We ran mTASK on Na2SrSe2 in P-3m1 (+2% biaxial strain in the (11-20) plane) (remark: doubtful) and found that its mh* (harmonic average over directions) is 1.020 m_e.
When Na2TlPSe4 in I-42m (on the lattice of Na2TlPS4) is calculated with DFT-HSE06, the calculated bandgap is 2.61 eV.